Simulation summary

BH₃(ads) → BH₂(ads) + H(ads) on the Ru(101̄1) surface by r2SCAN+rVV10//rev-vdW-DF2 (remark: not checked against measurements) => ΔE_rxn (species adsorbed separately) -0.48 eV
HCOOH(ads) → HCO(ads) + OH(ads) on O-covered Mo(110), initial O coverage 10.7 atoms nm⁻², A = 1.12 nm² by rev-vdW-DF2 (remark: not checked against measurements; the layer rearranges into a lower form than its reference; the layer has a lower arrangement that the search missed) => ΔE_rxn (species adsorbed separately) -1.52 eV